Computed values

When CaLaRuCu (Amm2, #38) is calculated with r2SCAN, the mass per unit volume is 6.122 g/cm3, the avg. NN distance r_NN is 2.748 angstrom, the lattice parameter a is 4.019 angstrom, the cell length b is 4.070 angstrom, the c-axis lattice parameter is 11.39 angstrom and the ⟨d_NN⟩ (Ru site, 2-fold coordination) is 2.517 angstrom. When K2CdGeS4 (C2) is calculated with r2SCAN, the mass per unit volume is 3.014 g/cm3, the avg. NN distance r_NN is 2.502 angstrom, the lattice parameter a is 9.846 angstrom, the cell length b is 8.392 angstrom, the c-axis lattice parameter is 7.168 angstrom and the β (conventional cell) is 133.2 °. We ran r2SCAN on ordered ScP0.25Sb0.75 (Cmmm, #65) and found that its mass per unit volume is 5.048 g/cm3, its avg. NN distance r_NN is 2.812 angstrom, its lattice parameter a is 8.159 angstrom, its cell length b is 11.49 angstrom, its c-axis lattice parameter is 4.043 angstrom and its ⟨d_NN⟩ (P site, 6-fold coordination) is 2.757 angstrom. When AgRhS2 (P-3m1) is calculated with r2SCAN, the mass per unit volume is 6.633 g/cm3, the avg. NN distance r_NN is 2.500 angstrom, the lattice parameter a is 3.595 angstrom, the c-axis lattice parameter is 6.150 angstrom and the ⟨d_NN⟩ (Ag site, 8-fold coordination) is 2.860 angstrom.